Calculated properties

crystal & symmetry & method & hyperbolic bandwidth [eV] & average imaginary part of the interband relative permittivity (800–2500 nm) \\
\hline
ScZnInGa & Pmmm & DFT (r2SCAN) & 0.00 & 25 \\
YRu$_2$Ga$_3$ & Cmcm, No. 63 & DFT (r2SCAN) & 0.00 & 37 \\
Au3Ga2Al & Pmmn & DFT (r2SCAN) & 0.00 & 44 \\
CaMgNi & Pnma, No. 62 & DFT (r2SCAN) & 0.00 & 38 \\
BaIr$_3$Zn$_2$ & P6/mmm, No. 191 & DFT (r2SCAN) & 0.00 & 48 \\
Sr2Pd3Cu & P63/mmc & DFT (r2SCAN) & 0.00 & 29 \\
Ca$_7$Pd$_3$ & P6$_3$mc, No. 186 & DFT (r2SCAN) & 0.00 & 35 \\
Sr2Pt4Ge3P & P-4m2 & DFT (r2SCAN) & 0.00 & 32 \\